First-principles data

We ran CCSD(T) with measured sublimation enthalpies and rev-vdW-DF2's formation energy of the solid on the reaction 5/2 [AlCl3]2(g) + TiF4(g) + 13/2 H2(g) → Al3Ti(s) + 2 AlClF2(g) + 13 HCl(g) and found that its reaction enthalpy ΔH at T = 298 K is 15.08 eV.
When bis(cyclopentadienyl)dimethylhafnium adsorbed on amorphous Ta₂O₅ film surface with an areal OH density of 4.7/nm² (1.27 nm² of surface per supercell) is calculated with r²SCAN+rVV10 (remark: one patch of a glass that a learned potential made; the slab has a lower form), the supercell dipole moment change due to adsorption, positive when the positive end points to the vacuum is 0.13 e Å, the ΔE_ZPE of adsorption is 0.08 eV and the ΔS_ads^harm at 250 °C, 1 bar is -207 J/(mol K).
When SiH₂I₂ adsorbate on non-crystalline SiO₂ with an areal density of 4.1 OH groups per nm² (adsorbed without dissociation, 0.69/nm²) is calculated with r²SCAN+rVV10 (remark: one small patch, and a learned potential made the glass; the surface is metastable, as it has a lower form), the shortest hydrogen bond donated by surface O-H groups, H···I distance is 2.62 Å, the largest change in I-Si bond length on adsorption is 0.054 Å and the largest change in Si-H bond length on adsorption is -0.004 Å.
When electron-attachment-induced ligand dissociation of gaseous InCl₃(thf) into InCl₃⁻ and THF (thf: tetrahydrofuran) is calculated with r²SCAN-D4//ωB97X-D3(BJ) (remark: not checked against measurements), the reaction threshold energy from thermochemistry at 0 K is -1.37 eV.
When a Zn atom (bonded to 4 O; to 5 O without the defect; 2.94 Å from the defect) at interstitial H (charge -1; as a hydroxyl; nearest metals In at 2.4 Å, Zn at 2.5 Å, Zn at 2.6 Å, Zn at 2.8 Å and Zn at 2.9 Å) in amorphous ternary oxide containing indium and zinc in a mole ratio of 1 to 3 is calculated with r²SCAN (remark: such values missed their lab check; a learned potential made the glass; it may ionize in a larger cell; metals trap two of the electrons, and in HSE06 such forms are almost never as stable as charge +1; includes a lasting rearrangement of the glass), the QCC C_Q for Zn-67 is -18.8 MHz and the electric-field-gradient (EFG) asymmetry η is 0.28.
When wurtzite Al0.75Sc0.25N with C on 4.17% of the anion sites and O on 4.17% of the anion sites (stress-free, one quasi-random Al36Sc12C2N44O2 cell) is calculated with r²SCAN+rVV10, the average volume per cation is 22.45 Å³, the c-to-a ratio is 1.529 and the average internal structural parameter u is 0.3967.
When a t-Hf₀.₅Zr₀.₅O₂ (101) slab in vacuum (P42/nmc, 6 cation layers) (indices in the a, b, c = 3.6, 3.6, 5.2 Å setting, Hf/Zr alternating plane by plane, adsorbate-free) is calculated with r²SCAN+rVV10 (remark: not checked against measurements; the k-mesh can miss a band edge), the ionization energy averaged over both surfaces is 7.13 eV, the electron affinity χ (two-surface average) is 2.76 eV and the computed energy band gap (counting any surface states) is 4.37 eV.
We ran r²SCAN-D4/SMD//B3LYP-D4 on Si–O bond cleavage in Si(OH)₃-OH by HF with H₃O⁺ in aqueous solution (associative alternative to the most favorable pathway found, 1 M etchant as a preformed complex, 3 added explicit waters) (remark: this method missed its lab check) and found that its Gibbs free energy barrier at 25 °C (largest rise from the reactants or any preceding minimum) is 57.3 kJ mol⁻¹.
When interstitial helium at an extrinsic stacking fault (ESF) on the (111) plane of silicon (Si) (#227) (q = 0) is calculated with HSE06 on r²SCAN geometries (VASP) (remark: not checked against measurements), the segregation energy at the most favorable site in or next to the fault (negative if bound) is -0.318 eV.
When the splitting of surface-bound PO into adsorbed oxygen and phosphorus atoms on Si-terminated Mo₃Si(110) is calculated with RPBE//rev-vdW-DF2 (remark: not checked against measurements), the ΔE_rxn (species adsorbed separately) is -0.69 eV.
We ran r²SCAN+rVV10 on one Cs atom on a free-standing trigonal-prismatic (1H) MoS₂ monolayer lacking one S atom in the upper face and the S atom directly beneath it (at the highest point of the minimum-energy path through the sheet) and found that its perpendicular distance from the mid-plane of the sheet is 0.00 Å, its Bader effective charge of Cs, positive for electron loss is 0.50 e, its Hirshfeld moment on Cs is 0.26 Bohr magnetons, its total magnetisation is 3 Bohr magnetons, its distance of closest approach between Cs and Mo atoms is 2.61 Å and its distance of closest approach between Cs and S atoms is 3.32 Å.
We ran GGA-PBEsol on diffusion of the O_N-V_N complex in rock-salt zirconium nitride (#225) (path: the lowest for long-range travel) (remark: a rival form or path lies close; not checked against measurements) and found that its migration volume ΔVm = ∂Em/∂P is 7.1 Å³, its rate of change of the diffusion barrier with equibiaxial tensile strain in the (001) plane, lowest value over orientations is -293 meV/%, its maximum ∂Em/∂ε_biax over orientations, (001) plane, tensile strain positive is -140 meV/%, its minimum strain derivative of the migration barrier over orientations, uniaxial stress along [100] (tensile strain positive) is -124 meV/% and its max. dE_m/dε over orientations (uniaxial stress ∥ [100], tensile ε > 0) is 4 meV/%.
When the P_O defect in corundum-type gallium oxide (-1 charge state, 1 × 10²⁰ defects per cm³, excluding scattering by free carriers, isotropic average) is calculated with PBEsol (partly with r²SCAN force constants) + T-matrix and Boltzmann transport (remark: the same calculation in r2SCAN missed its lab check on dopants that give free carriers; the defect's scattering is probably a little low), the relative reduction in κph (300 K) is 21 % and the 300 K thermal resistivity rise due to defects is 17 m K/kW.
When the V_P–N_P pair in gallium phosphide (GaP) (most stable geometry for each charge state) is calculated with HSE (remark: a charge isn't stable at this strain; not checked against measurements), the strain-induced change in formation energy of the defect in charge state +3 with the Fermi level at the valence band maximum, most favourable orientation, (001) biaxial strain of -2% is 128 meV.
When a freestanding ZrO₂ membrane with (010) faces and 4 cation layers, derived from the antipolar orthorhombic Pbca polymorph (bare slab, Miller indices for a 10.1 × 5.3 × 5.1 Å cell) is calculated with r²SCAN+rVV10 (remark: not checked against measurements), the E_surf (mean of both faces) is 1.93 J m-2, the energy with respect to the bulk monoclinic (P21/c) phase is 793.8 meV per cation, the parent-crystal ΔE vs. bulk monoclinic (P21/c) is 21.0 meV per cation and the magnitude of the vacuum potential step across the slab is 0.00 eV.
When CHCNCH adsorbed on Ru(10-11) is calculated with rev-vdW-DF2, the shortest C–Ru bond length between adsorbate and surface is 2.02 Å, the shortest N–Ru bond length between adsorbate and surface is 2.25 Å, the longest intra-adsorbate C-H bond length is 1.11 Å, the intramolecular C–C bond length of the adsorbed species is 1.43 Å and the longest intra-adsorbate C-N bond length is 1.38 Å.
When a vacancy of Mg in MgO (Fm-3m) (charge 0, spin 1, about D4h symmetry, nucleus: Mg with 6 O at 2.04 to 2.14 Å, 2.14 Å from the atom with the most spin, mean of 8 alike) is calculated with PBEsol on HSE06 geometries (remark: HSE06, which gave the structure, may spread the hole too far; the isotropic part lacks core polarization), the A_iso(²⁵Mg) is 1.05 MHz and the b(²⁵Mg) = (A∥ − a)/2 is -0.04 MHz.
When substitutional Al on one Si site 6.1 Å below the Si-terminated CoSi₂(111) surface is calculated with RPBE on rescaled rev-vdW-DF2 geometries (remark: the same calculation in rev-vdW-DF2 missed its lab check on pure metals; the thin clean slab is slightly more stable with its upper planes slid), the substitutional formation energy E_form (Al supplied by solid aluminum, Si removed to solid silicon) is 0.12 eV.
We ran scalar-relativistic ωB97M-V on a homonuclear pair of neutral rubidium atoms in isolation (head-on impact, CM-frame energies, lowest electronic state obtained) (remark: not checked against measurements) and found that its distance of closest approach r0 at E = 1000 eV is 0.630 Å and its distance of closest approach r0 at E = 3000 eV is 0.4471 Å.
We ran r²SCAN on NiCuSb₂ (#164) (geometry optimized at the r²SCAN level) and found that its ballistic conductance per unit area across the (0001) plane is 0.563 ×10¹⁵ S/m², its ballistic conductance per unit area across the (101̄0) plane is 0.691 ×10¹⁵ S/m², its ballistic conductance per unit area across the (112̄0) plane is 0.701 ×10¹⁵ S/m² and its ballistic conductance per unit area across the (101̄1) plane is 0.636 ×10¹⁵ S/m².
When the aqueous cleavage of the Si-H bond of SiH(SiH3)2-H (a cluster model of silicon) by water (helped by F⁻) (3 additional explicit water molecules, 1 M etchant, associative mechanism) is calculated with ωB97M-V/SMD//B3LYP-D4 (remark: this method missed its lab check), the ΔEel(separated reactants → reactant complex) is -27.9 kJ mol⁻¹, the electronic energy of the first saddle point (Si–O bond making with 2 H transfers) relative to the separated-reactant asymptote is 53.0 kJ mol⁻¹, the electronic energy of the intermediate (IM, adduct) relative to the separated-reactant asymptote is 38.9 kJ mol⁻¹, the electronic energy of the second transition state relative to the separated reactants (Si-H breaks and 2 H transfers) is 73.1 kJ/mol and the Eel(product complex) − Eel(separated reactants) is -53.6 kJ mol⁻¹.
When the gas-phase dissociation In(CH2Ph)Cl2 → In(CH2Ph)Cl + Cl is calculated with B2GP-PLYP-D3(BJ)//ωB97X-D3(BJ) (remark: not checked against measurements), the 0 K bond dissociation energy is 3.73 eV.
We ran r²SCAN+rVV10 on AlMe3 adsorbed on bare amorphous Al2O3 (adsorbed without dissociation, 0.90/nm²) (remark: one small patch, and a learned potential made the glass; at best metastable, as a reacted form is lower in r2SCAN+rVV10) and found that its Q_Bader(adsorbate), net is 0.05 e and its VL shift upon adsorption is -0.33 eV.
When the reaction [C11H19O2]* + HfCl4 → Cl* + [C11H19O2]HfCl3* at a full inhibitor layer of 2,2,6,6-tetramethyl-3,5-heptanedione (enol) (bound by Hthd + OH* → C11H19O2* + H2O; 1.7 per nm²) on amorphous HfO2 with 6.7 OH per nm² (1.19 nm² cell, gas at 10 Pa) is calculated with transition-state theory on HSE06-D3(BJ)//r²SCAN+rVV10 (remark: not checked against measurements; an unconfirmed saddle; in the adsorbed product the ligand only bridges to the surface; one patch of a glass that a learned potential made; the product can fall back, so it assumes a further step that takes 1 s; with estimated vibrations), the log10 of the net rate per site in s⁻¹ at 150 °C, ignoring competing reactions is 1.3, the log10 of the net rate per site in s⁻¹ at 250 °C, ignoring competing reactions is -1.5 and the log10 of the net rate per site in s⁻¹ at 350 °C, ignoring competing reactions is -3.4.
When Ca₃Cu₂Al₇ (#166) (geometry optimized at the r²SCAN level) is calculated with r²SCAN + Boltzmann transport with a constant mean free path (remark: this method missed its lab check; the bands' parts of the mean Hall coefficient nearly cancel, so unequal scattering could change even its sign), the apparent carrier concentration from the magnitude of the mean Hall coefficient at 295 K is 3.81 ×10²² cm⁻³ and the μ_Hall/ℓ (T = 295 K, MFP ℓ in nm) is 1.03 cm² V⁻¹ s⁻¹.
We ran rev-vdW-DF2 on interstitial F in the W(110) subsurface (most stable subsurface site at depths of 2.15 to 4.3 Å, 1.8 F per nm²) and found that its height h of F above the top atoms of the bare surface is -3.71 Å, its d_min(F–W) is 2.04 Å and its AIM atomic charge q_F is -0.83 e.
We ran r²SCAN on N occupying the oxygen site in underdense a-InGaZnO₄ (ρ = 4.75 g cm⁻³) (0 charge state, N coordinated to one Ga at 1.87 Å and two In at 2.10 and 2.24 Å) (remark: a learned potential made the glass) and found that its net atomic charge of that N from Bader analysis is -1.12 e.
We ran PBEsol at r²SCAN's lattice on the Hᵢ–O_C pair in 4H-silicon carbide (4H polytype, charge +1, C1 symmetry, local vibrational mode: the 3rd highest of 4, a bend or wag of H across its bonds to Si and Si) (remark: the structure may be metastable in r2SCAN; may lie within the host's longitudinal optical band) and found that its ν_harm is 974 cm-1.
We ran a collision-limit estimate on CCSD(T)//PBE0-D3(BJ) on the gas-phase reaction Ta(NEt)(OiPr)3 → Ta(NEt)(OiPr)2 + OiPr (remark: not checked against measurements) and found that its common logarithm of an upper bound on the high-pressure-limit rate constant in s⁻¹ at 200 °C is -33.3, its common logarithm of an upper bound on the high-pressure-limit rate constant in s⁻¹ at 300 °C is -23.7 and its common logarithm of an upper bound on the high-pressure-limit rate constant in s⁻¹ at 400 °C is -17.0.
When Rh thermal ALD process [RhCl(CO)₂]2/O₃ on Rh(211) (doses: 10 Pa for 2 s then 100 Pa for 10 s, with 5 s purges) is calculated with a mean-field microkinetic model on rev-vdW-DF2 (worse than guessing on published processes) (remark: this model missed its lab check; every site acts as a step edge in the model; the model has no sink for the precursor's carbon, so any that stays limits growth; saturation is unsure, as dense layers rebuild the surface; no growth of Rh, with solid RhO2 favoured; that may be false, as this functional puts deposition too far uphill), the net growth per cycle (GPC) of Rh at 100 °C is 0.00 atoms/nm².
When the reaction N-H* + Ru(EtCp)(NC4H4) → N-Ru(EtCp)* + pyrrole (Ru(EtCp)(NC4H4) = (ethylcyclopentadienyl)(pyrrolyl)ruthenium) at a full inhibitor layer of acetylacetone (enol) (bound by Hacac + NH2* → C5H7O2* + NH3; 3.4 per nm²), less one molecule per cell, on a-Si₃N₄ with an areal density of 4.3 per nm² for NH₂ and 4.3 per nm² for NH (1.16 nm² of surface per supercell) is calculated with HSE06-D3(BJ)//r²SCAN+rVV10 (remark: not checked against measurements; its edge-sharing tetrahedra may be unusually reactive; one patch of a glass that a learned potential made; the slab has a lower form), the ΔETS (vs. separated reactants) is 1.85 eV, the activation energy from the adsorbed state is 2.66 eV, the ΔETS, inhibited minus uninhibited surface, each at its best site is 1.59 eV, the ΔE_rxn (separated reactants → adsorbed products) is 1.42 eV and the net reaction energy with reactants and products at infinite separation is 2.01 eV.
We ran rev-vdW-DF2 on MoO₂Cl₂ on O/Mo(110) at an O precoverage of 10.7 atoms/nm² (slab area 1.12 × 10⁻¹⁴ cm² per cell) (remark: the layer rearranges into a higher form than its reference, and a lower one may exist; an adsorbed state may be short-lived; it may split as it lands; the layer has a lower arrangement that the search missed) and found that its shortest bond from adsorbate Mo to surface Mo is 2.55 Å, its shortest Cl–Mo bond length between adsorbate and surface is 2.59 Å, its shortest O–Mo bond length between adsorbate and surface is 2.03 Å, its longest intra-adsorbate Mo-Cl bond length is 2.48 Å and its longest intra-adsorbate Mo-O bond length is 2.11 Å.